Within r2SCAN+rVV10, the reaction [C3H7O]* + HfCp(NMe2)3 → NMe2* + [C3H7O]Hf(C5H5)(NMe2)2 (HfCp(NMe2)3 = (cyclopentadienyl)tris(dimethylamido)hafnium) at a full inhibitor layer of isopropanol (bound by iPrOH → C3H7O* + ½ H2; 3.4 per nm²), less one molecule per cell, on clean Cu(111) surface (1.48 nm² surface unit cell) is found to have a Bader partial charge on the reacting Cu atom in the transition-state structure of 0.21 e, a Bader partial charge on the reacting O atom in the transition-state structure of -1.19 e, a Bader partial charge on the reacting Hf atom in the transition-state structure of 2.42 e and a Bader partial charge on the reacting N atom in the transition-state structure of -1.10 e.